1. the reaction CH2CHCH2O* → CH2CHCH2* + O* on Ru(0001): harmonic transition-state theory on optB88-vdW//rev-vdW-DF2 (remark: the same calculation in rev-vdW-DF2 missed its lab check on barriers) base-10 logarithm of the forward reaction rate constant in s⁻¹ at 200 °C 7.8, base-10 logarithm of the forward reaction rate constant in s⁻¹ at 300 °C 8.8, base-10 logarithm of the forward reaction rate constant in s⁻¹ at 400 °C 9.5, log₁₀(k_−1/s⁻¹), reverse step, per site with θ = 1 for each reacting adsorbate, T = 300 °C -0.2
2. surface reaction H₂(ads) + O(ads) → OH(ads) + H(ads) on Mo(110) bearing 10.7 preadsorbed O per nm², slab area 1.12 × 10⁻¹⁴ cm² per cell: harmonic transition-state theory on RPBE//rev-vdW-DF2 (remark: the layer has a lower arrangement that the search missed; the layer rearranges into a higher form than its reference, and a lower one may exist) log10 of the forward rate constant in s⁻¹ at 200 °C, per site at unit coverages -2.8, log10 of the forward rate constant in s⁻¹ at 300 °C, per site at unit coverages -0.1, log10 of the forward rate constant in s⁻¹ at 400 °C, per site at unit coverages 1.8
3. the reaction O3* → O2* + O* on Rh(111) precovered with 4.0 Cl per nm², 1.01 nm² cell: harmonic transition-state theory on optB88-vdW//rev-vdW-DF2 (remark: the same calculation in rev-vdW-DF2 missed its lab check on clean surfaces' barriers; an adsorbed state may be short-lived; it may split as it lands; a stray imaginary mode, so a lower structure may lie near; no saddle was found on the path) base-10 logarithm of the forward reaction rate constant in s⁻¹ at 200 °C 12.6, base-10 logarithm of the forward reaction rate constant in s⁻¹ at 300 °C 12.8, base-10 logarithm of the forward reaction rate constant in s⁻¹ at 400 °C 13.0
4. the reaction cod* + O* → cyclo[CCH2CH2CHCHCH2CH2CH]* + OH* on Ir(111), cod: 1,5-cyclooctadiene: harmonic transition-state theory on RPBE//rev-vdW-DF2 log10 of the forward rate constant in s⁻¹ at 200 °C, per site at unit coverages 3.6, log10 of the forward rate constant in s⁻¹ at 300 °C, per site at unit coverages 5.2, log10 of the forward rate constant in s⁻¹ at 400 °C, per site at unit coverages 6.4, log₁₀(k_−1/s⁻¹), reverse step, per site with θ = 1 for each reacting adsorbate, T = 300 °C 3.7